r2SCAN+rVV10 predicts that the (001) surface plane of F5Mn (P21, No. 4) (terminated by half a plane of F over F, Mn, half a plane of F and F) (remark: The electron affinity lies outside the usual range, so it may be wrong) has a local magnetic moment of the topmost Mn atoms of 1.65 μ_B.

r2SCAN gives the (100) surface plane of CuI2O6 (P21, No. 4) (terminated by O over O and O) a filled surface-state level above E_v of 0.13 eV, a depth of empty surface states below the conduction band minimum of 0.29 eV and a mean tensile surface stress (τ_11 + τ_22)/2 of 0.2 N/m.

r2SCAN gives the (110) surface plane of fcc La (Fm-3m, No. 225) (terminated by La over La) a mean tensile surface stress (τ_11 + τ_22)/2 of 1.0 N/m.

r2SCAN with HSE06 band edges predicts that a C atom occupying a N lattice site (C_N) in Ba3Ca2N6Si2 (C2/c, No. 15) (site 8f at 0.21 0.09 0.45, in the growth that favours it most) has a formation energy in the +1 charge state with the Fermi level at the valence band maximum of 1.60 eV, a formation energy in the 0 charge state with the Fermi level at the valence band maximum of 1.88 eV and a formation energy in the -1 charge state with the Fermi level at the valence band maximum of 3.19 eV.

r2SCAN with HSE06 band edges predicts that a vacant Sc site (Va_Sc) in zircon-type O4PSc (I41/amd, No. 141) (in the growth that favours it most) has an energy of defect formation with the Fermi level at the gap centre of 1.41 eV.

HSE06 gives a Ho atom occupying a Hg lattice site (Ho_Hg) in wurtzite-stannite Cu2GeHgS4 (remark: 4f levels left out) a charge-state transition level (0/+1) referenced to the VBM of 1.18 eV and a charge-state transition level (0/+1) under the CBM of 0.01 eV.

r2SCAN with HSE06 band edges predicts that an Al antisite on the N site (Al_N) in AlN2Sc (Pmc21, No. 26) (site 2a at 0 0.18 0.56) (remark: further charges may be stable) has a charge-state transition level (-1/0) referenced to the VBM of 3.18 eV, a charge-state transition level (-1/0) under the CBM of 1.05 eV, a charge-state transition level (-2/-1) referenced to the VBM of 3.59 eV and a charge-state transition level (-2/-1) under the CBM of 0.64 eV.

HSE06 predicts that the (001) surface of BaMo2O2(P2O7)2 (P21/c) (ending in O (out of MoO2) over half a plane of O, half a plane of O2P2, half a plane of O, MoO (out of MoO2) and OP, from the bulk band edges) has a VBM depth below vacuum of 8.11 eV.

r2SCAN with HSE06 band edges gives a Cu self-interstitial (Cu_i) in 2H beta-CCuNS (in equilibrium with the phases into which the crystal would decompose) a formation energy in the +1 charge state with the Fermi level at the valence band maximum of 0.99 eV, a formation energy in the -1 charge state with the Fermi level at the valence band maximum of 3.49 eV, a formation energy in the -2 charge state with the Fermi level at the valence band maximum of 5.22 eV and a formation energy in the -3 charge state with the Fermi level at the valence band maximum of 8.23 eV.

r2SCAN predicts that a neutral Si vacancy in SnGe2Si (I-42d) (Si-rich) has a defect formation enthalpy ΔH_f of 2.74 eV.

r2SCAN+rVV10 gives a random solid solution of In0.754Al0.246P (F-43m, No. 216) a mixing energy of 7.4 meV per atom, a solid-solution interaction parameter W of 0.080 eV per shared site, a density ρ of 4.28 g/cm^3 and a (V − V_Vegard)/V_Vegard of -0.3 %.

r2SCAN+U predicts that a random solid solution of Sr2V0.733Ir0.267O4 (I4/mmm, No. 139) (remark: One of its two starts of the spins gave no result, and may have been far lower, so its energies are only upper limits) has an average magnitude of the local V spin moment (atomic spheres) of 0.61 μ_B and an average magnitude of the local Ir spin moment (atomic spheres) of 0.18 μ_B.

HSE06 predicts that a Gd atom occupying a Hf lattice site (Gd_Hf) in HfSe3Tl2 (P21/m, No. 11) (remark: 4f levels left out) has a charge-state transition level (-1/0) referenced to the VBM of 0.00 eV and a charge-state transition level (-1/0) under the CBM of 1.02 eV.

HSE06 predicts that the (311) surface plane of half-Heusler PtSbSc (terminated by half a plane of Sc over Sb, from the bulk band edges) has a VBM depth below vacuum of 3.55 eV.

r2SCAN with HSE06 band edges gives Sr vacancy in Sr4CaO5 (I4/m) a number of unpaired spins in charge state -1 of 1 and a number of unpaired spins in charge state -2 of 0.00.

r2SCAN+rVV10 with HSE06 band edges predicts that a Cl antisite on the S site (Cl_S) in ClInS4Sb2 (C2/m, No. 12) (site 4i at 0.29 0 0.65, in the growth that favours it most) (remark: further charges may be stable) has an energy of defect formation with the Fermi level at the gap centre of -0.06 eV.